Calculated properties

* N_O in amorphous In-Ga oxide (In:Ga = 3:1), averaged over 3 sites where the replaced O was coordinated by 1 In and 2 Ga: HSE06 hybrid DFT (remark: a learned potential made the glass; not checked against measurements, and a related check on crystals missed; the RPA puts such levels lower in energy) (−/+) transition level below the conduction band 0.37 eV
* the gas-phase reaction SiMe3(CF3) → SiMe3 + CF3: PBE0-D3(BJ) BDE at 298 K 365.5 kJ/mol, ΔS_rxn at 298 K and 1 bar 183 J/(mol K)
* hydroxyl-covered monoclinic HfO2(-111) with OH densities of 2.3 nm⁻² (terminal) and 2.3 nm⁻² (bridging), surface Hf atom (bonded to 6 O; 1.9 Å below the surface's top heavy atom; one of 6 alike): HSE06 ΔSCF on r²SCAN+rVV10 geometries (remark: its lab check passed, but had no case like this; less sure for a transition metal in a compound) Hf 4f7/2 chemical shift referenced to the substrate's own Hf 4f7/2 line 0.21 eV
* gaseous Ir(C11H18P)(CO) (C11H18P has SMILES CCP(CC)CCc1cc[cH-]c1), from the crystal with space group Pna21, 4 formula units per primitive cell, hypothetical packing copied from the Rh analogue: rev-vdW-DF2 dipole moment 5.06 D, average length of the Ir–C bonds 2.218 Å, average length of the Ir–P bonds 2.216 Å
* dimerized Si(100) (2×1) with a monolayer of H, one on each dimer atom, C atom (in C5H9O2; bonded to H and 2 C) of reacted acetylacetone (enol) (turned into C5H9O2 (with H from the slab, on Si)), surface concentration Γ = 0.85 nm⁻²: r²SCAN+rVV10 (remark: other products may be lower) C–H bond length 1.08 Å, minimum C–C bond length 1.34 Å, largest bond length d(C–C) 1.50 Å, vertical position with respect to the top non-H surface atom prior to adsorption 2.4 Å
* amorphous SiO2 with a surface OH density of 4.1 nm⁻², O atom (in a molecule with no bond to the surface; bonded to C; accepting 2 H bonds from O) of intact adsorbed benzaldehyde, surface concentration Γ = 0.69 nm⁻²: PBEsol ΔSCF on r²SCAN+rVV10 geometries (remark: its lab check passed, but had no case like this; one small patch, and a learned potential made the glass; the surface is metastable, as it has a lower form; at best metastable, as a reacted form is lower) O 1s core ionization energy (relative to the vacuum level of the surface with no adsorbate, calibrated using one experimental peak) 538.09 eV, O 1s chemical shift referenced to the substrate's own O 1s line -0.07 eV
* PbTi2C (P6_3/mmc, #194), orientation-averaged, single crystal, diffuse surface scattering (p = 0): r²SCAN + SOC + a Boltzmann size-effect model (remark: not checked against measurements; its bulk resistivity comes from a calculation that missed its lab check) film resistivity ρ at t = 5 nm, T = 295 K 72.7 μΩ·cm, film resistivity ρ at t = 10 nm, T = 295 K 58.6 μΩ·cm, film resistivity ρ at t = 20 nm, T = 295 K 51.3 μΩ·cm, film resistivity ρ at t = 50 nm, T = 295 K 47.2 μΩ·cm
* amorphous InGaZnO4 quenched at 3 K/ps, Ga atom (bonded to 5 O; 2.90 Å from the defect) at an O vacancy (charge 0; the missing O was bonded to 3 In; nearest metals In at 1.7 Å, In at 2.1 Å, In at 2.4 Å, Ga at 2.9 Å and Ga at 3.5 Å): LAK on r²SCAN geometries (remark: such values missed their lab check; a learned potential made the glass) quadrupole interaction constant C_Q of the ⁷¹Ga nucleus -13.7 MHz
* TiN(111), with a full layer of O in the places of the next N, and H on one O in three, reaction O-H* + HfCl4 → O-HfCl3* + HCl at a full inhibitor layer of trimethoxy(propyl)silane (bound by Si(nPr)(OMe)3 + H* → SiC5H13O2* + CH4O; 1.8 per nm²), 1.62 nm² cell, gas at 10 Pa: transition-state theory on r²SCAN+rVV10 (remark: not checked against measurements; an unconfirmed saddle; with estimated vibrations) Arrhenius activation energy of the surface reaction starting from the adsorbed state at 250 °C 0.51 eV, log10 of the frequency factor for reaction of the adsorbed molecule in s⁻¹ at 250 °C 10.9, base-10 logarithm of the unimolecular rate constant from the adsorbed state in s⁻¹ at 250 °C 6.0, log10 γ (γ = reaction probability per collision) at 250 °C -5.7
* baddeleyite (ZrO2), zirconium–oxygen divacancy, charge -2, on the O site with 3 Zr at 2.05 to 2.16 Å, atom: O with 2 Zr at 1.94 to 2.02 Å, 2.1 Å from the defect: PBEsol ΔSCF on r²SCAN geometries (remark: such values missed their lab check) O 1s binding energy shift with respect to the corresponding site in the pristine bulk -1.18 eV, O 1s core-level binding energy shift relative to the average over O sites in the perfect crystal -1.40 eV
* an isolated pair of neutral Zn and W atoms, lowest electronic state found, relative to the separate atoms: scalar-relativistic r²SCAN (remark: not checked against measurements; lacks spin-orbit coupling, which matters here) potential energy of interaction with the atoms 1.6 Å apart 12.01 eV, potential energy of interaction with the atoms 1.8 Å apart 4.974 eV, potential energy of interaction with the atoms 2 Å apart 1.573 eV, potential energy of interaction with the atoms 2.2 Å apart 0.049 eV, potential energy of interaction with the atoms 2.4 Å apart -0.551 eV
* elementary step CH2* + * → CH* + H* on Ni(111): optB88-vdW//rev-vdW-DF2 (remark: not checked against measurements) reaction energy relative to isolated adsorbed species, without coadsorbate interactions -0.36 eV